Computed values

Calculations on the (100) facet of iron germanide (Fe<sub>2</sub>Ge) (Pbcm, orthorhombic) with r²SCAN+rVV10 yield a surface energy of 1.34 J/m².
With r²SCAN+rVV10, we obtain for the (120) facet of CdSnAs<sub>2</sub> (cadmium tin arsenide) (Pna2<sub>1</sub>, orthorhombic) an ionization potential of 5.04 eV.
With DFT-r2SCAN, we obtain for TiGaSn (P2) a density of 5.89 g/cm³, an energy above competing phases of 90 meV/atom, a cohesive energy of 3.88 eV/atom and a states at Fermi level of 0.39 per eV per atom.
With PBEsol+DMFT at 600 K with a fixed double counting, we obtain for Nb4Fe4Ge3Si4 (I4/mmm) (double counting: fixed, kelvin: 600) a magnetic ions' share of the states at the poorer edge of the gap by DMFT, taken as 0 if there is no gap or a wide band sets it of 0.00 %.
With DFT-HSE06, we obtain for AlPO4 (P42/m) a calculated band gap of 7.35 eV. Experiment gives AlPO4 (phase not stated) an optical gap of 8.1 eV.
With r²SCAN+rVV10, we obtain for LaBiSbO<sub>6</sub> (P2<sub>1</sub>/c, monoclinic) a calculated least direct gap of 1.27 eV.
With DFT-r2SCAN, we obtain for palladium telluride (Pd<sub>7</sub>Te) (Fm-3m, cubic) a shear modulus of 26 GPa and a Young's modulus of 73 GPa.
Calculations on manganese platinum sulfide (Mn<sub>5</sub>Pt<sub>2</sub>S<sub>12</sub>) (I4<sub>1</sub>/amd, tetragonal) with DFT-r2SCAN yield a density of 4.77 g/cm³, an energy above competing phases of 46 meV/atom, a cohesive energy of 4.02 eV/atom and a states at Fermi level of 0.30 per eV per atom.
Calculations on MnFe<sub>3</sub>In<sub>3</sub>GaO<sub>12</sub> (P6<sub>3</sub>/mmc, hexagonal) with r²SCAN+U yield a calculated band gap of 1.58 eV.
With r²SCAN+U, we obtain for copper beryllium oxide (Cu<sub>3</sub>Be<sub>2</sub>O<sub>5</sub>) (P-4m2, tetragonal) a bulk modulus of 188 GPa.
Calculations on titanium manganese aluminum hydride (Ti<sub>3</sub>Mn<sub>4</sub>AlH) (Pmmm, orthorhombic) with DFT-PBEsol yield a density of 6.22 g/cm³, an energy above competing phases of 98 meV/atom and a states at Fermi level of 0.78 per eV per atom.
Calculations on Ag<sub>2</sub>RhCO<sub>2</sub>F<sub>6</sub> (P-1, triclinic) with r²SCANh yield a calculated least direct gap of 1.42 eV and a density of 4.03 g/cm³.
Calculations on Al6MoO12 (R-3) with DFT-HSE06 yield a calculated band gap of 3.43 eV.
With r²SCAN+rVV10, we obtain for ordered PdSe<sub>0.5</sub>S<sub>0.5</sub> (P2<sub>1</sub>/c, monoclinic) a density of 7.28 g/cm³, an energy above competing phases of 3 meV/atom and a cohesive energy of 4.09 eV/atom.
Calculations on CsZn4Fe5S12 (P1) with DFT-r2SCAN yield an energy of formation of -0.77 eV per atom.
With DFT-r2SCAN, we obtain for copper gallium oxide (CuGaO<sub>3</sub>) (C2/m, monoclinic) a largest atomic moment of 1.03 μB, a magnetisation of 0.00 T and a lead of parallel spins over the best other order of -15 meV per magnetic atom.